* Pb7Sn3 [C2/m], +2% biaxial strain in the (001) plane, other dimensions held: LDA mean density of states in a window of roughly ±0.2 eV centred on EF 0.497 states/eV per atom
* BiGaF6 [R-3], +1% isotropic strain within the (11-20) plane: LDA ΔE vs. the undeformed cell 0.530 meV atom⁻¹, mean in-plane normal stress in the tension-positive convention 0.623 GPa